DFT results

SrS2 (I4/mcm), electron transport by r2SCAN + spin-orbit coupling => highest power factor over relaxation time (300 K) 26 ×10¹⁰ W/(m K² s), highest power factor over relaxation time (600 K) 78 ×10¹⁰ W/(m K² s), highest power factor over relaxation time (900 K) 120 ×10¹⁰ W/(m K² s)
NH4Al(BH4)4 (Fddd) by r2SCAN+rVV10 => highest phonon frequency 3345 cm-1, highest longitudinal phonon frequency at gamma 3345 cm-1, mean phonon frequency 1214 cm-1, Debye temperature of the mean phonon frequency 2329 K, widest phonon gap 687 cm-1, zero point energy 225.8 meV/atom
CrMoO3 (R-3), at 600 K by r2SCAN+U => median free path (heat carriers) 53 nm, median speed (heat carriers) 3.8 km/s, median lifetime (heat carriers) 12 ps
Sr2BiGaSe5 (Cmc2_1), at 300 K by r2SCAN+rVV10 => median speed (heat carriers along the best direction) 1.2 km/s, median lifetime (heat carriers along the best direction) 7.2 ps
Th(NO3)2(OH)2·2H2O (C2/c) by r2SCAN+rVV10 => mean phonon frequency (Th) 117 cm-1, mean phonon frequency (N) 942 cm-1, mean phonon frequency (H) 1663 cm-1, mean phonon frequency (O) 451 cm-1
K2PdS2 (Immm) by r2SCAN => rms displacement at 298 K (S, a) 0.095 Å, rms displacement at 298 K (S, b) 0.099 Å, rms displacement at 298 K (S, c) 0.134 Å
TaSb2 (C2/m), p-type carriers by r2SCAN + spin-orbit coupling (remark: The undoped crystal's own electrons and holes change the coefficient by 10 μV/K or more up to 10²⁰ per cm³ at 300 K, up to 10²¹ at 600 K and up to 10²¹ at 900 K, and the second set's often at heavier doping and lower temperature too. Those values, of which some even have their sign reversed, hang on the overlap, and on giving electrons and holes the same relaxation time. HSE06 gives these bands no gap) => Seebeck coefficient at 300 K (doping 1e+18 per cm³) -12 μV/K, Seebeck coefficient at 300 K (doping 1e+19 per cm³) -11 μV/K, Seebeck coefficient at 300 K (doping 1e+20 per cm³) -4 μV/K, Seebeck coefficient at 300 K (doping 1e+21 per cm³) 18 μV/K
Na3MoCl6 (P-31c) by r2SCAN+U+rVV10 and HSE06 => strongest infrared line 287 cm-1, strongest infrared line's intensity 453 km/mol, total infrared intensity 1273 km/mol, highest polar longitudinal frequency 325 cm-1
ZnSeO4 (Cmcm) by r2SCAN => mean longitudinal polar phonon 48 meV
ordered ZnSe0.2S0.8 (P3m1), at 600 K by r2SCAN => median free path (heat carriers) 140 nm, median speed (heat carriers) 2.5 km/s, median lifetime (heat carriers) 43 ps
SrSbF7 (P-1) by r2SCAN => rms displacement at 298 K (F, a) 0.147 Å, rms displacement at 298 K (F, b) 0.150 Å, rms displacement at 298 K (F, c) 0.161 Å
epsilon-Ti2N by r2SCAN => plasma energy (a) 3.1 eV, plasma energy (c) 5.2 eV
Cd3Te2S (P3m1) by r2SCAN+rVV10 => mean phonon frequency (Cd) 96 cm-1, mean phonon frequency (Te) 112 cm-1, mean phonon frequency (S) 218 cm-1
caoxite (CaC2O4·3H2O) by r2SCAN+rVV10 and r2SCAN => strongest infrared line 3216 cm-1, strongest infrared line's intensity 2468 km/mol, total infrared intensity 13639 km/mol, highest polar longitudinal frequency 3632 cm-1
Cd2ZnS3 (Imm2) by r2SCAN (remark: signs depend on the cell's orientation) => Pockels coefficient (r42) 2.86 pm/V, Pockels coefficient (r51) -2.82 pm/V, Pockels coefficient (r23) 2.80 pm/V, Pockels coefficient (r13) -2.57 pm/V, Pockels coefficient (r33) 0.13 pm/V
monoclinic SrBiO3 by r2SCAN + spin-orbit coupling (remark: The undoped crystal's own electrons and holes change the coefficient by 10 μV/K or more up to 10¹⁸ per cm³ at 600 K and up to 10¹⁹ at 900 K, and the second set's often at heavier doping and lower temperature too. Those values, of which some even have their sign reversed, hang on the gap, and on giving electrons and holes the same relaxation time. r2SCAN usually makes a gap too narrow. HSE06 gives these bands a gap of 1.06 eV) => undoped conductivity over relaxation time (best conducting, 600 K) 0.028 ×10¹⁸ per Ω m s, undoped conductivity over relaxation time (best conducting, 900 K) 0.35 ×10¹⁸ per Ω m s, undoped conductivity over relaxation time (second, 600 K) 0.025 ×10¹⁸ per Ω m s, undoped conductivity over relaxation time (second, 900 K) 0.32 ×10¹⁸ per Ω m s, undoped conductivity over relaxation time (third, 600 K) 0.015 ×10¹⁸ per Ω m s, undoped conductivity over relaxation time (third, 900 K) 0.21 ×10¹⁸ per Ω m s
K8SnSb4 (Fd-3m), at 300 K by r2SCAN+rVV10 => cubic forces at classical thermal displacements percent of harmonic 26, four phonon percent of heat carrying phonons scattering 7, tunnelling percent of conductivity 17
Sr2Si5N8 (Pmn2_1) by r2SCAN (remark: signs depend on the cell's orientation) => piezoelectric stress coefficient (e15) 0.15 C/m², piezoelectric stress coefficient (e24) 0.11 C/m², piezoelectric stress coefficient (e31) 0.07 C/m², piezoelectric stress coefficient (e32) -0.05 C/m², piezoelectric stress coefficient (e33) -0.04 C/m²
Sr2MgP2 (Cmc21) by r2SCAN (remark: signs depend on the cell's orientation) => second-harmonic coefficient (d32) -5.49 pm/V, second-harmonic coefficient (d31) -0.92 pm/V, second-harmonic coefficient (d33) 0.49 pm/V
BaInGeF (P4/nmm) by r2SCAN+rVV10 => rms displacement along one axis at 298 K (Ba) 0.116 Å, rms displacement along one axis at 298 K (In) 0.115 Å, rms displacement along one axis at 298 K (Ge) 0.122 Å, rms displacement along one axis at 298 K (F) 0.124 Å
ordered InTe0.5Se0.5 (P-6m2), at 300 K by r2SCAN+rVV10 => lattice thermal conductivity (a) 7.7 W/(m K), lattice thermal conductivity (b) 7.7 W/(m K), lattice thermal conductivity (c) 0.67 W/(m K)
BaCu2SiSeS3 (P1) by r2SCAN (remark: signs depend on the cell's orientation) => second-harmonic coefficient (d22) 18.0 pm/V, second-harmonic coefficient (d23) -11.7 pm/V, second-harmonic coefficient (d16) 9.33 pm/V, second-harmonic coefficient (d11) 7.69 pm/V, second-harmonic coefficient (d13) -6.72 pm/V, second-harmonic coefficient (d31) -4.73 pm/V
CuAlTeSe (I2_12_12_1) by HSE06 + spin-orbit coupling => undoped Seebeck coefficient (900 K) -542 μV/K
ZrSnF6 (P2/c) by r2SCAN+rVV10 and r2SCAN => electron Frohlich coupling 5.76, hole Frohlich coupling 5.50, mean longitudinal polar phonon 51 meV